low-density a-InGaZnO4 (ρ = 4.75 g/cm³), Zn atom (bonded to 4 O; 3.25 Å from the defect) at an O vacancy holding one H (charge +1; as H on metal; the missing O was bonded to 2 In and 1 Ga; nearest metals Ga at 1.8 Å, In at 2.3 Å, In at 2.7 Å, Zn at 3.2 Å and In at 3.5 Å)
functional: HSE06 on r2SCAN geometries
remark: such values missed their lab check; a learned potential made the glass
⁶⁷Zn quadrupolar coupling constant C_Q: 14.5 MHz